Mo(110), with half a layer of O in threefold hollows (2×1), surface Mo atom (bonded to O and 10 Mo, and to Cl of the adsorbate; 1.1 Å below the adsorbate-free surface's top heavy atom; one of 2 alike) beside intact adsorbed HfCl4, coverage 0.89 per nm² by RPBE ΔSCF on r²SCAN+rVV10 geometries (remark: its lab check passed, but had no case like this; at best metastable, as a reacted form is lower) => BE(Mo 3d5/2) relative to the Fermi edge with single-line experimental calibration 227.96 eV, Mo 3d5/2 chemical shift referenced to the substrate's own Mo 3d5/2 line 0.07 eV